DFT results

* clean (0001) surface of ruthenium, reaction [C5H7N2]* + Ru(tmm)(CO)3 → [C5H7N2]Ru(tmm)(CO)2* + CO (Ru(tmm)(CO)3 = tricarbonyl(trimethylenemethane)ruthenium) at a full inhibitor layer of 1,3-dimethylimidazol-2-ylidene (bound by IMe → C5H7N2* + ½ H2; 3.8 per nm²), 1.57 nm² cell, gas at 10 Pa: transition-state theory on r2SCAN+rVV10 (remark: not checked against measurements; from a constrained structure, not a true saddle; with estimated vibrations) log10 of the prefactor of the reaction from the adsorbed state in s⁻¹ (250 °C) 12.5, log10 of the rate constant of the reaction from the adsorbed state in s⁻¹ (250 °C) -30.5
* amorphous Si₃N₄ with 4.3×10¹⁴ cm⁻² NH₂ and 4.3×10¹⁴ cm⁻² NH, reaction Mo(CO)6 → Mo(CO)5* + CO at a full inhibitor layer of butanoic acid (bound by nPrCOOH + NH2* → C4H7O2* + NH3; 4.3 per nm²), less one molecule per cell,, 1.16 nm² cell, gas at 10 Pa: transition-state theory on r2SCAN+rVV10 (remark: not checked against measurements; an unconfirmed saddle; its edge-sharing tetrahedra may be unusually reactive; one patch of a glass that a learned potential made; the slab has a lower form; with estimated vibrations) log10 of the prefactor of the reaction from the adsorbed state in s⁻¹ (250 °C) 12.2, log10 of the rate constant of the reaction from the adsorbed state in s⁻¹ (250 °C) -4.1
* OH-terminated amorphous Al₂O₃ (7.2 OH nm⁻²), reaction SiHCl3 → SiHCl2* + Cl*, 1.11 nm² cell, gas at 10 Pa: transition-state theory on r2SCAN+rVV10 (remark: this method missed its lab check on sticking probabilities; includes a surface proton's move; one patch of a glass that a learned potential made; other bonds change too; the slab has a lower form; with estimated vibrations) log10 of the prefactor of the reaction from the adsorbed state in s⁻¹ (250 °C) 12.9, log10 of the rate constant of the reaction from the adsorbed state in s⁻¹ (250 °C) 11.2
* clean (100) surface of TiN, reaction Ru(EtCp)(dmpd) → Ru(dmpd)* + EtCp* (Ru(EtCp)(dmpd) = (2,4-dimethylpentadienyl)(ethylcyclopentadienyl)ruthenium), 1.16 nm² cell, gas at 10 Pa: transition-state theory on r2SCAN+rVV10 (remark: this method missed its lab check on sticking probabilities; a higher saddle may lie on the way; a lower path may exist; crowded by its periodic images; with estimated vibrations) log10 of the prefactor of the reaction from the adsorbed state in s⁻¹ (250 °C) 12.9, log10 of the rate constant of the reaction from the adsorbed state in s⁻¹ (250 °C) -0.1
* amorphous HfO2 with 6.7 OH per nm², reaction O-H* + HfCp(NMe2)3 → O-Hf(C5H5)(NMe2)2* + HNMe2 (HfCp(NMe2)3 = (cyclopentadienyl)tris(dimethylamido)hafnium) at a full inhibitor layer of pyrrole (bound by pyrrole + OH* → C4H4N* + H2O; 3.3 per nm²), 1.19 nm² cell, gas at 10 Pa: transition-state theory on r2SCAN+rVV10 (remark: not checked against measurements; one patch of a glass that a learned potential made; with estimated vibrations) log10 of the prefactor of the reaction from the adsorbed state in s⁻¹ (250 °C) 8.1, log10 of the rate constant of the reaction from the adsorbed state in s⁻¹ (250 °C) -8.3
* OH-terminated amorphous SiO₂ (4.1 OH nm⁻²), reaction [C5H13O2Si]* + Mo(PhEt)2 → [C5H13O2Si]Mo(PhEt)* + PhEt (Mo(PhEt)2 = bis(ethylbenzene)molybdenum) at a full inhibitor layer of trimethoxy(propyl)silane (bound by Si(nPr)(OMe)3 + H* → SiC5H13O2* + CH4O; 2.8 per nm²), less one molecule per cell,, 1.45 nm² cell, gas at 10 Pa: transition-state theory on r2SCAN+rVV10 (remark: not checked against measurements; from a constrained structure, not a true saddle; one patch of a glass that a learned potential made; the constraint may raise the top; the slab has a lower form; with estimated vibrations) log10 of the prefactor of the reaction from the adsorbed state in s⁻¹ (250 °C) 12.7, log10 of the rate constant of the reaction from the adsorbed state in s⁻¹ (250 °C) -14.5
* bare Cu(111), reaction Ru(tmm)(CO)3 → Ru(tmm)(CO)2* + CO* (Ru(tmm)(CO)3 = tricarbonyl(trimethylenemethane)ruthenium) at a full inhibitor layer of hexanethiol (bound by HexSH → C6H13S* + ½ H2; 6.1 per nm²), less one molecule per cell,, 1.48 nm² cell, gas at 10 Pa: transition-state theory on r2SCAN+rVV10 (remark: not checked against measurements; an unconfirmed saddle; the inhibitors move aside, over an unknown barrier; with estimated vibrations) log10 of the prefactor of the reaction from the adsorbed state in s⁻¹ (250 °C) 13.0, log10 of the rate constant of the reaction from the adsorbed state in s⁻¹ (250 °C) -10.6
* clean (110) surface of tungsten, reaction Mo(cht)(CO)3 → C10H7MoO3* + H* (by C-H scission; Mo(cht)(CO)3 = tricarbonyl(cycloheptatriene)molybdenum) at a full inhibitor layer of acetylacetone (enol) (bound by Hacac → C5H7O2* + ½ H2; 2.7 per nm²), 1.48 nm² cell, gas at 10 Pa: transition-state theory on r2SCAN+rVV10 (remark: not checked against measurements; with estimated vibrations) log10 of the prefactor of the reaction from the adsorbed state in s⁻¹ (250 °C) 9.4, log10 of the rate constant of the reaction from the adsorbed state in s⁻¹ (250 °C) -15.4
* bare Mo(110), reaction Ta(NMe2)5 → Ta(NMe2)4* + NMe2* (Ta(NMe2)5 = pentakis(dimethylamido)tantalum), 1.12 nm² cell, gas at 10 Pa: transition-state theory on r2SCAN+rVV10 (remark: this method missed its lab check on sticking probabilities; the adsorbed molecule has a nearly broken bond; the saddle covers only part of the step; with estimated vibrations) log10 of the prefactor of the reaction from the adsorbed state in s⁻¹ (250 °C) 13.3, log10 of the rate constant of the reaction from the adsorbed state in s⁻¹ (250 °C) 1.1